Calculated properties

When Sn substituting for Al (SnAl) (next to 4 P) in Al4P3As (P-4m2) (1 in 16) is calculated with DFT (PBEsol) (remark: doubtful), the substitution energy is 1.78 eV. When Te substituting for Ti (TeTi) in tetragonal strontium titanate (1 in 8) is calculated with r2SCAN+D3(BJ)-ATM, the substitution energy is 8.96 eV. We ran PET-MAD-S 1.6 (machine-learned potential) on P substituting for N (P_N) in rubidium vanadium nitride RbVN2 (Fd-3m) (1 in 16) (remark: doubtful: the cell's symmetry or starting geometry may have kept it from a lower structure) and found that its substitution energy is 1.59 eV. We ran MACE-MPA-0 (machine-learned potential) on O substituting for N (next to 2 Hf, 2 Ta and 2 Zr) in HfZr3Ta2N6 (Cm) (1 in 18) and found that its substitution energy is -1.25 eV. When Co substituting for Ti (CoTi) (15-fold site) in pentatitanium trisilicide (Ti5Si3) (P63/mcm) (1 in 20) is calculated with SevenNet-l3i5 (machine-learned potential), the substitution energy is 1.28 eV. When Sb substituting for Si (SbSi) (6-fold site) in titanium tantalum silicide TiTaSi (P31m) (1 in 9) is calculated with PET-OMat-S (machine-learned potential), the substitution energy is 2.04 eV. We ran hybrid DFT (HSE06) on W substituting for Mo (WMo) in molybdenum platinum silicide MoPt2Si3 (Pmc21) (1 in 4) and found that its substitution energy is 0.60 eV. We ran PET-OMat-S (machine-learned potential) on Pb substituting for Sn in TlSnGaF6 (P3) (1 in 6) and found that its substitution energy is -0.36 eV. We ran hybrid DFT (HSE06) on I substituting for Cl (ICl) in a sheet of scandium oxychloride (ScOCl) (1 in 8) and found that its substitution energy is 1.14 eV. We ran hybrid DFT (HSE06) on P substituting for O (PO) (next to 2 Ru and 1 W) in ruthenium tungsten oxide RuWO5 (Amm2) (1 in 20) and found that its substitution energy is 3.85 eV. We ran r2SCAN+D4 on C substituting for N (CN) in Ba4NaB3N6 (Im-3m) (1 in 12) and found that its substitution energy is 3.98 eV. We ran DFT (r2SCAN) on N substituting for O (NO) in Cu2OCl2 (Fddd) (1 in 6) and found that its substitution energy is 2.83 eV. When Cd substituting for Fe (CdFe) (site 2 of 2) in hexagonal FeBaO3 (1 in 6) is calculated with r2SCAN+rVV10, the substitution energy is 2.83 eV. We ran DFT (PBEsol) on Nb substituting for V in Ag2VAsO6 (P-1) (1 in 4) and found that its substitution energy is -0.96 eV. We ran vdW-DF2 on Mg substituting for W (MgW) in W-Rh compound WRh3 (P63/mmc) (1 in 6) (remark: doubtful: it includes the strain energy of another functional's geometry) and found that its substitution energy is -0.87 eV. We ran r2SCAN+D3(BJ)-ATM on Pt substituting for Zr (PtZr) in B1 zirconium nitride (1 in 27) (remark: doubtful) and found that its substitution energy is 5.44 eV. We ran DFT (r2SCAN) on Sn substituting for Ta (SnTa) in tantalum pentoxide (Ta2O5) (Cmmm) (1 in 8) and found that its substitution energy is 6.72 eV. We ran DFT (PBEsol) on Sn substituting for Al (SnAl) in A15 AlMo3 (Pm-3n) (1 in 8) and found that its substitution energy is 1.04 eV. When Lu substituting for Sc in Ba3Sc2ZrO9 (P-3m1) (1 in 4) is calculated with DFT (PBEsol), the substitution energy is 0.33 eV. When As substituting for S (AsS) (4-fold site) in barium cobalt sulfide BaCo2S3 (Cmcm) (1 in 12) is calculated with hybrid DFT (HSE06) (remark: doubtful: it includes the strain energy of another functional's geometry), the substitution energy is 2.14 eV. When Be substituting for Zn (BeZn) in LiNbO3-type zinc metastannate (1 in 8) is calculated with DFT (r2SCAN), the substitution energy is -1.61 eV. When Li substituting for Pb (LiPb) (site 1 of 2) in magnesium lead selenide MgPb4Se5 (C2/m) (1 in 12) is calculated with DFT (PBEsol) (remark: doubtful), the substitution energy is -0.55 eV. When Nb substituting for Al (NbAl) in B2 AlPd (1 in 16) is calculated with DFT (r2SCAN) (remark: doubtful), the substitution energy is 2.35 eV. When Ag substituting for Sr (AgSr) in tetragonal strontium hafnate (I4/mcm) (1 in 6) is calculated with DFT (PBEsol), the substitution energy is 7.82 eV.